Compound	Symmetry	Case	Method	Remark	Mean atomic volume [Å³ per atom]
YAsV2O8	I-4m2	-	rev-vdW-DF2+U	-	12.9
TaAgNi2	I4/mmm	-	rMS-RPBEl	-	13.6
ordered Hf₀.₅Ti₀.₅Si	Amm2	-	HSE	-	15.8
N	C222₁	external pressure of 1 GPa	HSE06+D3	doubtful: two programs disagree under rVV10	18.2
Mg2CuSn	P4/mmm	-	LDA	-	18.3
CrIrTe	Cmcm	-	optB88-vdW	-	20.6
ordered SrNiSi₂.₅Ge₀.₅	Amm2	-	HSE12s	-	17.2
Pt₅AgP	P4/mmm	-	GGA-PBEsol	-	15.2
MgBeSn2P4	I-4	-	GGA-PBEsol	-	22.0
ordered In₀.₂Ga₀.₈P₀.₂As₀.₈	R3m	-	GFN1-xTB (tight binding)	-	24.0
Cs₂HfBr₅I	I4mm	[110] axis strained uniaxially by +1%	r²SCAN	-	38.7
Sn5S3Te2	C2/m	-	optB88-vdW	-	29.3
Cd2SiGeP4	I-4	-	GGA-PBEsol	-	21.6
LiCd₂Ti₆C₃	Cm	-	GGA-PBEsol	-	14.5
TaAlCo4	F-43m	-	r²SCAN+rVV10	-	11.7
ZnNi2Sb	Fm-3m	-	HSE	-	13.6
K₃PSe₃S	Cm	-	GGA-PBEsol	-	30.0
SnPtMo₂S₈	P6̄m2	-	HSE06+D3(BJ)	-	18.1
CsGaSe₂	C2/c	external pressure of 0.5 GPa	r²SCAN	-	33.8
NbTiPd₂Cu₂Al₂	P4̄m2	-	PET-MAD-S 1.6 (machine-learned potential)	-	14.5
Ta5W	P-3m1	-	EAM (force field)	-	17.6
Cd₃Se₂Te	P3m1	-	GGA-PBEsol	-	30.2
MgHf₂Au₃	P4/mmm	external pressure of 10 GPa	HSE	-	17.6
Rh₂In₃	P3̄m1	external pressure of 16 GPa	rMS-RPBEl	-	17.4